Simulation summary

Ir3Se2Te4 (C2/m), (110) surface, 15.4 Å film; N12; workfunction: 4.72 eV
In3Sn (Pm-3m), (111) surface, 5.4 Å film; HISS (remark: doubtful); workfunction: 4.16 eV
monoclinic HfTaS3Se (Pm), two-dimensional (2D) nanosheet, 1L; HSE06+D3(BJ) (remark: doubtful); workfunction: 5.17 eV
tetragonal Zr-Mn-Pt compound ZrMnPt2 (I4/mmm), (1 0 0) surface plane, film thickness 10.0 Å; DFT (LDA); workfunction: 4.09 eV
Hf2Rh6C (Fm-3m), (111) surface, 13.7 Å film; DFT-r2SCAN; workfunction: 5.17 eV
tetragonal BaRuIrAs2 (barium ruthenium iridium arsenide) (I-4m2), (1 0 0) surface plane, film thickness 6.1 Å; DFT-PBEsol; workfunction: 3.89 eV
Ti-Ta-Ir compound Ti2TaIr, (110) slab, ca. 9 Å thick, outermost iridium exchanged for cobalt; DFT-r2SCAN; workfunction: 4.21 eV
Ta2WGe3Si3 (C2), (001) surface, 19.8 Å film; DFT-HSE06; workfunction: 4.24 eV
hexagonal Mg-Rh-Bi compound Mg6RhBi2 (P-62m), (10-10) surface plane, film thickness 7.0 Å; DFT-HSE06 (remark: doubtful); workfunction: 3.76 eV
Ti4CuSi4 (C2/m), (010) surface, 5.4 Å film; DFT-r2SCAN; workfunction: 4.12 eV
RuB2 (ruthenium diboride), (100) slab, approximately 10 Å thick; rVV10; workfunction: 5.19 eV
Ba3Au2Ge4 (barium gold germanide), (001) slab, film thickness ~9 Å, plane indexed on the ordered lattice, Ca replacing the outermost Ba atoms; DFT-HSE06; workfunction: 3.86 eV